First-principles data

1. Sr2Fe2OS2F2 in I4/mmm: DFT-r2SCAN linear pressure coefficient of Eg -5.7 meV/GPa, calculated slope of Eg versus the natural logarithm of volume 0.44 eV, calculated direct-gap volume deformation potential aV 0.44 eV, log-log slope of magnetic moment versus volume 0.11, bulk modulus of elasticity 76.1 GPa
2. rocksalt ClK: r2SCAN+rVV10 linear pressure coefficient of Eg 175 meV/GPa, calculated slope of Eg versus the natural logarithm of volume -3.68 eV, calculated direct-gap volume deformation potential aV -3.68 eV, bulk modulus of elasticity 21.0 GPa; vs lab value: bulk modulus = 17 GPa (300 K, isothermal)
3. Be2CsH5 in P4_132, no. 213: DFT-r2SCAN linear pressure coefficient of Eg 5.2 meV/GPa, calculated slope of Eg versus the natural logarithm of volume -0.13 eV, calculated direct-gap volume deformation potential aV -0.50 eV, bulk modulus of elasticity 24.2 GPa
4. GaSb in R-3m, no. 166: r2SCAN+rVV10 linear pressure coefficient of Eg -0.1 meV/GPa, calculated slope of Eg versus the natural logarithm of volume 0.01 eV, calculated direct-gap volume deformation potential aV -7.02 eV, bulk modulus of elasticity 53.7 GPa; vs lab value: GaSb (F-43m): pressure slope of the gap = 145 meV/GPa (direct gap); GaSb (zincblende, F-43m): bulk modulus = 56.35 GPa (single crystal, 300 K)
5. AsCs4H5O16Se3 in P2_1, no. 4: DFT-r2SCAN linear pressure coefficient of Eg 38.6 meV/GPa, calculated slope of Eg versus the natural logarithm of volume -0.71 eV, calculated direct-gap volume deformation potential aV -0.71 eV, bulk modulus of elasticity 18.5 GPa
6. HBO2 in P21/c: r2SCAN+rVV10 linear pressure coefficient of Eg 165 meV/GPa, calculated slope of Eg versus the natural logarithm of volume -3.85 eV, calculated direct-gap volume deformation potential aV -3.82 eV, bulk modulus of elasticity 23.3 GPa
7. Ga2GeN4Zn in I-42m, no. 121: DFT-r2SCAN linear pressure coefficient of Eg 33.0 meV/GPa, calculated slope of Eg versus the natural logarithm of volume -6.35 eV, calculated direct-gap volume deformation potential aV -6.35 eV, bulk modulus of elasticity 193 GPa
8. Bi2O9S2 in P-1, no. 2: DFT-r2SCAN linear pressure coefficient of Eg 46.6 meV/GPa, calculated slope of Eg versus the natural logarithm of volume -1.95 eV, calculated direct-gap volume deformation potential aV -1.40 eV, bulk modulus of elasticity 41.9 GPa
9. ScSiTe3 in P-31m, no. 162: r2SCAN+rVV10 linear pressure coefficient of Eg -82.0 meV/GPa, calculated slope of Eg versus the natural logarithm of volume 1.86 eV, calculated direct-gap volume deformation potential aV 1.15 eV, bulk modulus of elasticity 22.7 GPa
10. CeS4Th in P4/mmm, no. 123: DFT-r2SCAN linear pressure coefficient of Eg 14.0 meV/GPa, calculated slope of Eg versus the natural logarithm of volume -1.22 eV, calculated direct-gap volume deformation potential aV -1.35 eV, bulk modulus of elasticity 87.3 GPa
11. LiAl(NH2)4 in P21/c: r2SCAN+rVV10 linear pressure coefficient of Eg 150 meV/GPa, calculated slope of Eg versus the natural logarithm of volume -2.43 eV, calculated direct-gap volume deformation potential aV -2.43 eV, bulk modulus of elasticity 16.2 GPa
12. C2H3KS3 in P2_1/c, no. 14: r2SCAN+rVV10 linear pressure coefficient of Eg -69.0 meV/GPa, calculated slope of Eg versus the natural logarithm of volume 0.82 eV, calculated direct-gap volume deformation potential aV 0.71 eV, bulk modulus of elasticity 12.0 GPa
13. B12H12Ni in C2/c, no. 15: r2SCAN+rVV10 linear pressure coefficient of Eg -57.7 meV/GPa, calculated slope of Eg versus the natural logarithm of volume 0.61 eV, calculated direct-gap volume deformation potential aV 0.46 eV, log-log slope of magnetic moment versus volume 0.00, bulk modulus of elasticity 10.6 GPa
14. AgBGeO4 in I-4, no. 82: DFT-r2SCAN linear pressure coefficient of Eg -2.8 meV/GPa, calculated slope of Eg versus the natural logarithm of volume 0.36 eV, calculated direct-gap volume deformation potential aV -0.80 eV, bulk modulus of elasticity 126 GPa
15. Mg2ZnTe3 in Cc: r2SCAN+rVV10 linear pressure coefficient of Eg 111 meV/GPa, calculated slope of Eg versus the natural logarithm of volume -4.71 eV, calculated direct-gap volume deformation potential aV -4.71 eV, bulk modulus of elasticity 42.6 GPa
16. BaCr4O12Sb2 in I4/m, no. 87: r2SCAN+U linear pressure coefficient of Eg 20.6 meV/GPa, calculated slope of Eg versus the natural logarithm of volume -3.03 eV, calculated direct-gap volume deformation potential aV -2.92 eV, log-log slope of magnetic moment versus volume 0.20, bulk modulus of elasticity 147 GPa
17. Ca2Fe3O8 in P-1, no. 2: r2SCAN+U linear pressure coefficient of Eg -16.0 meV/GPa, calculated slope of Eg versus the natural logarithm of volume 1.74 eV, calculated direct-gap volume deformation potential aV 1.30 eV, log-log slope of magnetic moment versus volume 0.23, bulk modulus of elasticity 109 GPa
18. MgTe6O13 in R-3: DFT-r2SCAN linear pressure coefficient of Eg 22.5 meV/GPa, calculated slope of Eg versus the natural logarithm of volume -1.06 eV, bulk modulus of elasticity 47.1 GPa
19. C6H6BrN5 in P2_1, no. 4: r2SCAN+rVV10 linear pressure coefficient of Eg 30.6 meV/GPa, calculated slope of Eg versus the natural logarithm of volume -0.48 eV, calculated direct-gap volume deformation potential aV -0.44 eV, bulk modulus of elasticity 15.5 GPa
20. BrCsF4 in Immm, no. 71: DFT-r2SCAN linear pressure coefficient of Eg -61.2 meV/GPa, calculated slope of Eg versus the natural logarithm of volume 1.09 eV, bulk modulus of elasticity 17.8 GPa
21. GaPt2SbTi2 in I-42d, no. 122: DFT-r2SCAN linear pressure coefficient of Eg 5.7 meV/GPa, calculated slope of Eg versus the natural logarithm of volume -0.87 eV, calculated direct-gap volume deformation potential aV -0.87 eV, bulk modulus of elasticity 152 GPa
22. Cu2Se3Si in Cc, no. 9: DFT-r2SCAN linear pressure coefficient of Eg 59.7 meV/GPa, calculated slope of Eg versus the natural logarithm of volume -4.29 eV, calculated direct-gap volume deformation potential aV -4.29 eV, bulk modulus of elasticity 71.9 GPa
23. C18H20N2NiO4 in P-1, no. 2: r2SCAN+rVV10 linear pressure coefficient of Eg -12.4 meV/GPa, calculated slope of Eg versus the natural logarithm of volume 0.17 eV, calculated direct-gap volume deformation potential aV 0.12 eV, bulk modulus of elasticity 13.6 GPa
24. LaMnO6Sb in P312, no. 149: r2SCAN+U linear pressure coefficient of Eg 28.3 meV/GPa, calculated slope of Eg versus the natural logarithm of volume -4.15 eV, calculated direct-gap volume deformation potential aV -4.27 eV, log-log slope of magnetic moment versus volume 0.37, bulk modulus of elasticity 147 GPa
25. Ho2CF2 in P-3m1: DFT-r2SCAN (remark: 4f levels left out) linear pressure coefficient of Eg -2.2 meV/GPa, calculated slope of Eg versus the natural logarithm of volume 0.29 eV, calculated direct-gap volume deformation potential aV 0.68 eV, bulk modulus of elasticity 132 GPa
26. AlBiCu2S4 in I-42m, no. 121: DFT-r2SCAN linear pressure coefficient of Eg -7.1 meV/GPa, calculated slope of Eg versus the natural logarithm of volume 0.52 eV, calculated direct-gap volume deformation potential aV 0.94 eV, bulk modulus of elasticity 72.7 GPa
27. CaO6PtTe in P-31c, no. 163: DFT-r2SCAN linear pressure coefficient of Eg 17.5 meV/GPa, calculated slope of Eg versus the natural logarithm of volume -1.79 eV, calculated direct-gap volume deformation potential aV -1.86 eV, bulk modulus of elasticity 102 GPa
28. HgO2Zn in R-3m, no. 166: DFT-r2SCAN linear pressure coefficient of Eg 7.1 meV/GPa, calculated slope of Eg versus the natural logarithm of volume -0.76 eV, calculated direct-gap volume deformation potential aV -0.02 eV, bulk modulus of elasticity 107 GPa
29. Fr2MgF4 in I4/mmm: DFT-r2SCAN linear pressure coefficient of Eg 199 meV/GPa, calculated slope of Eg versus the natural logarithm of volume -6.21 eV, calculated direct-gap volume deformation potential aV -6.45 eV, bulk modulus of elasticity 31.3 GPa
30. CUBICON-type NNa3O9P3V: r2SCAN+U linear pressure coefficient of Eg 10.9 meV/GPa, calculated slope of Eg versus the natural logarithm of volume -0.64 eV, calculated direct-gap volume deformation potential aV -0.66 eV, log-log slope of magnetic moment versus volume 0.00, bulk modulus of elasticity 58.8 GPa
31. Sr2ScF7 in P21/c: DFT-r2SCAN linear pressure coefficient of Eg 14.3 meV/GPa, calculated slope of Eg versus the natural logarithm of volume -1.09 eV, calculated direct-gap volume deformation potential aV -1.14 eV, bulk modulus of elasticity 76.0 GPa
32. Nd10S19 in P4_2/n, no. 86: DFT-r2SCAN (remark: 4f levels left out) linear pressure coefficient of Eg -22.7 meV/GPa, calculated slope of Eg versus the natural logarithm of volume 1.87 eV, calculated direct-gap volume deformation potential aV 1.87 eV, bulk modulus of elasticity 82.2 GPa